DFT results

| Formula | Space group | Case | experiment | Theory | Result |
|---|---|---|---|---|---|
| Ti3Si2N6 | R-3m | - | - | r²SCAN | average volume per atom 10.1 Å^3/atom |
| Ba2Ge3SiO10 | P21 | carriers: electrons | - | HSE06 with spin-orbit coupling where it matters, at 300 K | electron density-of-states effective mass (HSE06) 0.48 m_e |
| (311) rock-salt tin(II) selenide surface | Fm-3m | - | SnSe (Pnma): work function 3.9 eV | r²SCAN+rVV10 | workfunction 4.03 eV |
| Gd2O2(SO4) | C2/c | - | - | r²SCAN, with HSE06's ε∞ | static dielectric constant ε0 13.4 |
| GdSn2TaV8O28 | P-1 | - | - | r²SCAN | heat of formation -2.56 eV atom⁻¹ |
| Al4Si3O12 | I-42d | copper interstitial defect | - | r²SCAN, against HSE06's band edges | position of the defect's donor level below E_CBM 1.09 eV; min(ET − EV, EC − ET) for the deepest defect level 2.24 eV |
| B33 ZrNi | Cmcm | - | - | r²SCAN | current spin polarization (I_maj − I_min)/(I_maj + I_min) 0.00 %; ωp,min over all directions 3.30 eV; highest Drude plasma frequency along any direction 4.18 eV; ρλ 16.0 10⁻¹⁶ Ω m²; minimum ρλ over the transport axes 12.5 10⁻¹⁶ Ω m²; worst-axis ρλ product 20.0 10⁻¹⁶ Ω m² |
| (10-11) D019 WCo3 surface | - | - | - | r²SCAN | workfunction 4.67 eV |
| (100) Mg3HfBe2B26 surface | P-1 | - | - | r²SCAN+rVV10 | electron affinity (semilocal DFT) 3.86 eV; depth of the valence band maximum below the vacuum level in semilocal DFT 4.53 eV |
| Ba3Cr4P4 | I4/mmm | - | - | r²SCAN+rVV10 | energy of exfoliation 37.4 meV Å⁻²; exfoliation energy without dispersion correction 27.9 meV Å⁻² |
| Sc3Co2Si3 | Cmcm | - | - | r²SCAN | mass density 4.50 g/cm^3; signed distance to the hull of all other phases (positive above) 5 meV/atom; atomization energy per atom 5.23 eV atom⁻¹; electronic density of states at the Fermi level N(EF) 0.39 per eV per atom |
| Ti6Hg2PbC3 | P63/mmc | - | - | r²SCAN | mass density 8.60 g/cm^3; signed distance to the hull of all other phases (positive above) 0 meV/atom; atomization energy per atom 5.23 eV atom⁻¹; electronic density of states at the Fermi level N(EF) 0.37 per eV per atom |
| LiNi8Ga3O16 | Pm | - | - | r²SCAN+U | bulk modulus B0 189 GPa |
| KTlLa4O4Te3 | Cmmm | - | - | a learned potential, on slabs that it relaxed and DFT didn't | weighted surface energy ⟨γ⟩ from the Wulff construction (slabs optimised with an ML potential, not with DFT) 0.39 J m⁻²; Wulff area fraction of the main facet family from slabs relaxed with a machine-learning potential but not with DFT 63 %; Wulff shape flatness (MLIP-relaxed slabs, no DFT relaxation) 4.43; elongation of the equilibrium crystal shape from slabs relaxed with a machine-learned potential rather than DFT 1.02; sphericity Ψ of the Wulff construction from slabs optimized with a machine-learned interatomic potential and not with DFT 0.66 |
| Hf2Zr5B4N4 | R-3m | - | - | r²SCAN | net magnetization 0.00 μ_B/atom |
| Ag11V4O16 | P-1 | - | - | r²SCAN | bulk modulus B0 63 GPa |